| compound | space group | system | method | 3D O vacancy migration barrier [eV] |
|---|---|---|---|---|
| pyrochlore La2Ti2O7 | Fd-3m | ion: O, by: vacancy, directions: 3 | r2SCAN (on a learned potential's structures, which DFT didn't relax again where its forces were small, with any size correction from that potential's own relaxations) | 0.36 |